First-principles data

- Ru5ZnAl7 (space group Cmmm): DFT-r2SCAN volume 13.5 Å³/atom
- Be3Ge2SiAs6 (space group Pna21): r2SCAN+rVV10 net moment 0.00 μB/atom
- CaAu3Ta6Nb5O30 (space group R3): DFT-r2SCAN net moment 0.00 μB/atom
- Ac-Mg-Ir compound Ac3MgIr (space group Imm2): r2SCAN+rVV10 volume 33.4 Å³/atom
- (11-21) C40 niobium disilicide surface (space group P6422), slab: large: BEEF-vdW, on RPBE's structures adsorption energy of H by BEEF-vdW -0.03 eV
- Sc-Mg-Cu compound Sc5MgCu4 (space group P4/m), (1 1 1) surface: DFT-r2SCAN surface energy 1.46 J/m2
- cadmium zinc beryllium telluride CdZnBe2Te4 (space group Pc): a search for surface states (r2SCAN+rVV10) (remark: may differ on a face or cut of like energy) calculated part of the gap that surface states fill 0.03 eV, calculated reach of filled surface states into the gap 0.00 eV, calculated reach of empty surface states into the gap 0.03 eV
- radium aluminum silicide RaAl3Si (space group P4/nmm): DFT-r2SCAN surface energy of the lowest termination of the easiest face 0.45 J/m², work function of the lowest termination of the easiest face 1.86 eV